DFT results

BiSb(0001) [R-3m, #166] by r2SCAN+D4 → surface energy 0.19 J/m²
CrMoO3 [P2/c], (10-1) surface by r2SCAN+U → surface energy 1.52 J/m²
FeCsO2(110) [Ima2, #46] by r2SCAN+U (remark: may be polar) → surface energy 0.81 J/m²
Bi2TlK2F10(111) [P4/m, #83] by r²SCAN (remark: perhaps lowered by a distortion) → surface energy 0.29 J/m²
La3MoO6 [R-3], (11-20) surface by r2SCAN+U (remark: may be polar) → surface energy 1.14 J/m²
SnCuSrLiSe4(101) [I-4, #82] by r2SCAN+rVV10 → surface energy 0.54 J/m²
GaRhMn(11-20) [P3m1, #156] by r²SCAN → surface energy 1.49 J/m²
MoRu3 [P-6m2], (10-10) surface by r²SCAN → surface energy 2.81 J/m²
Fe6Al2C [Fm-3m], (111) surface by GGA-PBEsol → surface energy 2.41 J/m²
Li3Be2(PO4)F4 [I-4], (101) surface by r²SCAN → surface energy 0.55 J/m²
PbTiTeO6 [P-31c], (0001) surface, another cut by r²SCAN (remark: may be polar) → surface energy 1.19 J/m²
Mo5B3(112) [I4/mcm, #140] by r²SCAN → surface energy 3.04 J/m²
Zr3CsF13(10-14) [R-3m, #166] by r2SCAN+rVV10 → surface energy 0.41 J/m²
BeMn2(301) [I4/mcm, #140] by r²SCAN → surface energy 2.29 J/m²
ZrSe2S(001) [P2_1/m, #11] by r2SCAN+rVV10 → surface energy 0.17 J/m²
Fe3MnTaGe(11-21) [P6_3mc, #186] by r2SCAN+rVV10 → surface energy 2.68 J/m²
MnMgSc4(111) [F-43m, #216], NM calculation by GGA-PBEsol → surface energy 1.16 J/m²
Bi2Ta3Hf3(10-10) [R32, #155] by r²SCAN → surface energy 1.37 J/m²
chalcopyrite CdGeAs2 [I-42d], (110) surface by r2SCAN+rVV10 → surface energy 0.70 J/m²
Hg2TlKTe4(102) [I-42m, #121] by r2SCAN+rVV10 (remark: perhaps lowered by a distortion) → surface energy 0.16 J/m²
Cr6Ni6BaGeO18(02-21) [R-3, #148] by r²SCAN (remark: may be polar) → surface energy 1.55 J/m²
CsK2CuGe4 [Pnma], (001) surface by r²SCAN → surface energy 0.26 J/m²
EuRbS2(10-14) [R-3m, #166] by r²SCAN → surface energy 0.36 J/m²
SmTaON2 [Pnma], (101) surface by r2SCAN+rVV10 → surface energy 1.89 J/m²
MoP2S2(0001) [P-3m1, #164] by r2SCAN+rVV10 → surface energy 0.15 J/m²
SnGaO2(01-12) [R-3m, #166] by r²SCAN → surface energy 0.49 J/m²
OsMn6Tc(0001) [P-6m2, #187], NM calculation by GGA-PBEsol → surface energy 2.96 J/m²
MnFe2O4 [Cmcm], (131) surface by r2SCAN+U → surface energy 1.16 J/m²
Mg3Co2Ru [P-3m1], (11-22) surface by GGA-PBEsol → surface energy 1.00 J/m²
Fe5Ir7 [Cmmm], (041) surface by r²SCAN → surface energy 2.50 J/m²
skutterudite CoAs3(301), NM calculation by r²SCAN (remark: may be polar) → surface energy 1.32 J/m²
Mn6VNb(100) [P4/mmm, #123] by r²SCAN → surface energy 1.71 J/m²